InIrRuY$_2$ (Imm2)
functional: DFT (r2SCAN)
reflectivity at 450 nm: 49 %
reflectivity at 550 nm: 48 %
reflectivity at 633 nm: 48 %
reflectivity at 650 nm: 49 %

GaZnCa (P6$_3$/mmc)
functional: DFT (r2SCAN)
reflectivity at 450 nm: 46 %
reflectivity at 550 nm: 64 %
reflectivity at 633 nm: 69 %
reflectivity at 650 nm: 69 %